DFT results

When diffusion of the pair of substitutional Ti and a vacancy on Ni sites along the Σ5 (310)[001] symmetric tilt grain boundary in CsCl-type NiAl is calculated with DFT (PBEsol) (remark: not checked against measurements), the defect segregation energy with respect to bulk NiAl (negative = bound) is -1.94 eV.